DFT results

1. amorphous SiO2 with 4.1 OH per nm², band of the symmetric C-H stretch of CH3 bonded to O (3 modes per cell) at the reacting site before the step O-H* + O-Hf(OMe)3* → (O)2Hf(OMe)2* + MeOH (earlier: Hf(OMe)4 monomer binds at O-H and loses OMe as MeOH), 1.5 nm² cell: PBEsol (remark: one small patch, and a learned potential made the glass) average length of the stretching bonds 1.107 Å